Computed values

With HSE06 on r2SCAN geometries, we obtain for an O atom (bonded to 2 In and 2 Zn; 3.70 Å from the defect) at an O vacancy (charge 0; the missing O was bonded to 1 In, 1 Ga and 1 Zn; nearest metals Ga at 1.6 Å, In at 2.4 Å, Zn at 2.5 Å, Zn at 2.8 Å and In at 3.0 Å) in amorphous InGaZnO4 quenched at 270 K/ps (remark: such values missed their lab check; a learned potential made the glass; it may ionize in a larger cell) a quadrupole coupling C_Q of ¹⁷O of 2.59 MHz.